DFT results

CuCd$_{2}$As$_{2}$O$_{8}$ in P-1; r2SCAN+rVV10 (remark: doubtful: it includes the strain energy of another functional's geometry); formation energy: -1.4 eV/atom
bismuth gallium oxide (BiGaO$_{3}$) in Cm, (001)-plane biaxial strain: +2%, cell clamped out of plane; HSE06+BSE; refractive index at 589 nm with excitons: 2.364
YCo2Ag in P4/mmm, on the lattice of ScCo2Ag; WC; magnetic moment: 0.4 μB/atom
yttrium rhodium carbide (YRhC$_{2}$) in Amm2, +2% [010] uniaxial strain, lateral dimensions fixed; LDA+SOC; density of states within about 0.2 eV of the Fermi level: 0.201 states/eV per atom
yttrium copper zinc silicide (Y$_{3}$CuZn$_{3}$Si$_{2}$) in P-62m; HSE (remark: doubtful: it includes the strain energy of another functional's geometry); formation energy: -0.6 eV/atom
lead germanide (PbGe$_{3}$) in Cmcm; PET-MAD-S 1.6 (machine-learned potential); formation energy: 0.1 eV/atom
Sr3AsIBr2 in #123; HSEsol; computed smallest direct gap: 1.884 eV; hole mass (harmonic mean over directions): 0.367 m_e; shear modulus (Hill average): 19.78 GPa; Young's modulus (Hill average): 49.20 GPa; elastic constant C11: 76.65 GPa; elastic constant C12: 7.17 GPa
Sr3SeTe2 in Immm; PET-OMat-S (machine-learned potential); shear modulus (Hill average): 21.93 GPa; Young's modulus (Hill average): 54.49 GPa; Poisson's ratio (Hill average): 0.243; longitudinal speed of sound in a polycrystal: 3.737 km/s; transverse speed of sound in a polycrystal: 2.178 km/s; elastic Debye temperature: 218.3 K
Ag-Zn compound AgZn$_{3}$ in I4/mmm; r²SCAN; density of states within about 0.2 eV of the Fermi level: 0.249 states/eV per atom; Drude plasma energy (mean over directions): 8.489 eV; Drude plasma energy (in the basal plane): 8.759 eV; Drude plasma energy (along c): 7.921 eV; resistivity times mean free path, ρλ (mean over directions): 9.368 10⁻¹⁶ Ω m²; resistivity times mean free path, ρλ (in the basal plane): 9.236 10⁻¹⁶ Ω m²
In-Pb compound In$_{7}$Pb$_{2}$ in P-31m; PET-OMat-S (machine-learned potential) (remark: without LO-TO splitting); highest zone-center phonon: 79 cm-1
Ta6PdSb in Pm-3; GGA-PBEsol; lowest optical phonon at the zone centre (negative if imaginary): 42.18 cm⁻¹
Mn-Fe-Co-Ni compound MnFe$_{3}$Co$_{2}$Ni$_{2}$ in C222; MEAM (force field); transverse speed of sound in a polycrystal: 2.827 km/s; elastic Debye temperature: 419.0 K